Computed values

## SrCo2Ga2 in I4/mmm
r²SCAN results
real part of the dielectric function at 633 nm: -1.6
imaginary dielectric function ε2(633 nm): 17

## bcc Fe
r²SCAN results
real part of the dielectric function at 633 nm: -0.11
imaginary dielectric function ε2(633 nm): 18

## ScMnCoP2 in I-4m2, tetragonal
r²SCAN results
real part of the dielectric function at 633 nm: 5.0
imaginary dielectric function ε2(633 nm): 14

## MnCoNiZn in F-43m, cubic
r²SCAN results
real part of the dielectric function at 633 nm: -2.0
imaginary dielectric function ε2(633 nm): 27

## ScPtAs in F-43m, cubic
r²SCAN results
real part of the dielectric function at 633 nm: 19
imaginary dielectric function ε2(633 nm): 12

## TiPtP in P-62m
r²SCAN results
real part of the dielectric function at 633 nm: 9.3
imaginary dielectric function ε2(633 nm): 25

## Ca2CoRu3Si4 in P-4m2, tetragonal
r²SCAN results
real part of the dielectric function at 633 nm: 2.7
imaginary dielectric function ε2(633 nm): 15

## LaRhPdGa2 in P4/nmm
r²SCAN results
real part of the dielectric function at 633 nm: -5.4
imaginary dielectric function ε2(633 nm): 18

## ScHf3Ir4 in Pmmm, orthorhombic
r²SCAN results
real part of the dielectric function at 633 nm: 2.1
imaginary dielectric function ε2(633 nm): 21

## La3P in Pnma
r2SCAN+rVV10 results
real part of the dielectric function at 633 nm: -8.6
imaginary dielectric function ε2(633 nm): 18

## Sr2Ag2In in P4/mbm, tetragonal
r²SCAN results
real part of the dielectric function at 633 nm: -7.9
imaginary dielectric function ε2(633 nm): 13

## SrY2Se3 in P-3m1, trigonal
r2SCAN+rVV10 results
real part of the dielectric function at 633 nm: -3.6
imaginary dielectric function ε2(633 nm): 2.8

## LaMg16Al12 in I-43m, cubic
r²SCAN results
real part of the dielectric function at 633 nm: -30
imaginary dielectric function ε2(633 nm): 28

## CaNi4As2 in P42/mnm, tetragonal
r²SCAN results
real part of the dielectric function at 633 nm: -2.5
imaginary dielectric function ε2(633 nm): 15

## TaWPd6 in Pmm2
r²SCAN results
real part of the dielectric function at 633 nm: 7.3
imaginary dielectric function ε2(633 nm): 30

## CoNi4Rh4 in I4/mmm, tetragonal
r²SCAN results
real part of the dielectric function at 633 nm: -18
imaginary dielectric function ε2(633 nm): 29

## Sc6Bi5Te in C2/m
r2SCAN+rVV10 results
real part of the dielectric function at 633 nm: 11
imaginary dielectric function ε2(633 nm): 16

## HfPd8Sn2 in C2/m, monoclinic
r²SCAN results
real part of the dielectric function at 633 nm: 0.70
imaginary dielectric function ε2(633 nm): 20

## La2RhGa5 in Cmcm, orthorhombic
r²SCAN results
real part of the dielectric function at 633 nm: -3.0
imaginary dielectric function ε2(633 nm): 24

## Mg4Ir2InSi in P-6m2, hexagonal
r²SCAN results
real part of the dielectric function at 633 nm: -2.3
imaginary dielectric function ε2(633 nm): 16

## Sc5MgAg6 in Immm, orthorhombic
r²SCAN results
real part of the dielectric function at 633 nm: -2.7
imaginary dielectric function ε2(633 nm): 8.0

## Sr2CaPd8Pt in R-3m
r²SCAN results
real part of the dielectric function at 633 nm: -6.4
imaginary dielectric function ε2(633 nm): 19

## La2CuZnAl6 in P4mm, tetragonal
r²SCAN results
real part of the dielectric function at 633 nm: -0.70
imaginary dielectric function ε2(633 nm): 30

## Y2Rh4Ge3 in Cmce, orthorhombic
r²SCAN results
real part of the dielectric function at 633 nm: 3.8
imaginary dielectric function ε2(633 nm): 20